Formula	Space group	Case	Theory	Remark	Surface energy [J/m^2]
Ca₂GeSn	Amm2	(010) facet, 7.1 Å thick film	DFT (PBE)	-	0.8
Li₆O₆Te	R3̄	(101̄1) facet, 15.0 Å thick film	PET-OMAD-S (machine-learned potential)	-	0.5
BrF₆K	R3̄	(112̄0) facet, 7.6 Å thick film	MACE-MPA-0+D3(BJ) (machine-learned potential)	-	0.1
MgO₂Zn	R3m	(112̄0) facet, 4.8 Å thick film	DFT-LDA	-	1.5
Cu2O	Pn-3m	(111) surface, 4.9 Å film	DFT (PBEsol)	-	0.9
Li3LaBi2	P-3m1	(10-10) surface, 16.2 Å film	r2SCAN meta-GGA	doubtful: it includes the strain energy of another functional's geometry	0.9
tetragonal BaO₂	-	(110) facet, 8.0 Å thick film	PET-MAD-S 1.6+D3(BJ) (machine-learned potential)	-	0.6
GaBAsSb	R3m	(11-20) surface, 7.7 Å film	DFT (PBEsol)	-	0.8
Cd₂MgS₄Zn	P3m1	(112̄0) facet, 10.0 Å thick film	PW91	doubtful: it includes the strain energy of another functional's geometry	0.4
AgCrSe₂	R3m	(112̄0) facet, 5.6 Å thick film	DFT (PBE)	-	0.5
rutile-type CrO₂	-	(100) facet, 11.1 Å thick film	vdW-DF-cx	doubtful: it includes the strain energy of another functional's geometry	1.5
Hf₂MgO₅	Cmcm	(001) facet, 15.5 Å thick film	r2SCAN meta-GGA	-	1.9
Al₂GaInSb₄	Cm	(010) facet, 4.4 Å thick film	DFT-LDA	doubtful: it includes the strain energy of another functional's geometry	0.5
clinoenstatite-type GeMgO₃	-	(001) facet, 5.1 Å thick film	PBE+D3(BJ)	doubtful: it includes the strain energy of another functional's geometry	1.4
delta1-MoN	-	(112̄0) facet, 12.8 Å thick film	r2SCAN meta-GGA	-	2.1
AsNb	I4₁md	(100) facet, 6.9 Å thick film	DFT (PBE)	doubtful: it includes the strain energy of another functional's geometry	2.1
Pb₂STe	R3̄m	(112̄0) facet, 4.4 Å thick film	DFT (PBE)	-	0.2
TaNbAsP	Pc	(010) surface, 14.5 Å film	DFT (PBE)	-	1.9
thortveitite-type In2Ge2O7	C2/m	(110) surface, 15.7 Å film	MACE-MPA-0 (machine-learned potential)	-	0.7
ZrTi3N4	C2/m	(010) surface, 7.7 Å film	DFT (PBE)	-	2.6
CoCu₂	P3̄m1	(0001) facet, 6.3 Å thick film	WC	doubtful: it includes the strain energy of another functional's geometry	1.8
Ag₃Au	R3̄m	(112̄0) facet, 7.2 Å thick film	DFT-LDA	doubtful: it includes the strain energy of another functional's geometry	1.6
MnCoB4	Pmm2	(110) surface, 7.1 Å film	DFT (PBEsol)	-	2.7
CrP₂V	Imm2	(010) facet, 4.7 Å thick film	CHGNet 0.3.0 (machine-learned potential)	-	1.7